First-principles data

According to DFT-PBEsol, tetragonal BaO2 (I4/mmm) has a formation energy per atom of -1.94 eV per atom. When it is measured, the formation enthalpy is -630 kJ/mol (tetragonal, 298 K).

According to DFT-PBEsol, CaPbSn2O6 (P4/mmm, tetragonal) has a formation energy per atom of -1.83 eV per atom.

According to PET-MAD-S 1.6 (machine-learned potential), B3Al3N5P (P3m1, trigonal) has a formation energy per atom of -0.82 eV per atom.

According to PW91, CoFe (Pm-3m, cubic) (remark: doubtful: it includes the strain energy of another functional's geometry) has a formation energy per atom of 0.00 eV per atom.

At the PBE+rVV10L level, Ta2Ru3Ni3 (Pmmm, orthorhombic) shows a formation energy per atom of -0.29 eV per atom.

According to DFT-PBEsol, In2NAs (P3m1, trigonal) has a formation energy per atom of 0.12 eV per atom.

At the TPSS level, Al3B3N5As (P3m1) (remark: doubtful: it includes the strain energy of another functional's geometry) shows a formation energy per atom of -0.21 eV per atom.

According to DFT-PBEsol, In3Al2As4Sb (Cm, monoclinic) has a formation energy per atom of -0.23 eV per atom.

According to DFT-r2SCAN, Sc2GaAlSe6 (Cm, monoclinic) has a formation energy per atom of -1.29 eV per atom.

At the DFT-PBEsol level, Na2HCl (P4/mbm, tetragonal) (remark: doubtful: it includes the strain energy of another functional's geometry) shows a formation energy per atom of -0.88 eV per atom.

At the DFT-PBE level, Cd4HfSnO8 (P2/m, monoclinic) shows a formation energy per atom of -1.70 eV per atom.

According to PW91, Sn2LaTaO6 (R-3, rhombohedral) has a formation energy per atom of -2.45 eV per atom.

At the MACE-MPA-0 (machine-learned potential) level, YGaAl2O6 (R32, rhombohedral) (0% unlike-species pairs, R32 ordering) shows a formation energy per atom of -2.91 eV per atom.

At the DFT (LDA) level, Cu6ZnGe (P-6m2) (remark: doubtful: it includes the strain energy of another functional's geometry) shows a formation energy per atom of -0.05 eV per atom.

At the DFT (LDA) level, Sn6C5Ge (P3m1, trigonal) (remark: doubtful: it includes the strain energy of another functional's geometry) shows a formation energy per atom of 0.79 eV per atom.

According to MACE-MPA-0 (machine-learned potential), Cd2HgZn3Te6 (P3m1, trigonal) (30% unlike-species pairs, P3m1 ordering) has a formation energy per atom of -0.43 eV per atom.

At the DFT-r2SCAN level, SrCaRu2O6 (P4/mmm, tetragonal) (remark: doubtful: it includes the strain energy of another functional's geometry) shows a formation energy per atom of -1.98 eV per atom.

At the DFT-PBEsol level, Rb2Pd3Te4 (Fddd) shows a formation energy per atom of -0.61 eV per atom.

At the DFT-r2SCAN level, Si5C4Ge (Imm2, orthorhombic) shows a formation energy per atom of -0.04 eV per atom.

At the revPBE level, Ta8C5 (R-3m, rhombohedral) shows a formation energy per atom of -0.60 eV per atom.

At the PET-OMat-S (machine-learned potential) level, AlIn3Sb4 (P-43m) shows a formation energy per atom of -0.11 eV per atom.

At the PET-OMat-S (machine-learned potential) level, Mg6SSe5 (P3m1, trigonal) shows a formation energy per atom of -1.28 eV per atom.

At the DFT-PBE level, BaSrCdO3 (Imm2, orthorhombic) (remark: doubtful: it includes the strain energy of another functional's geometry) shows a formation energy per atom of -1.98 eV per atom.

At the rev-vdW-DF2 level, PtSn3S7Se (P3m1) shows a formation energy per atom of -0.47 eV per atom.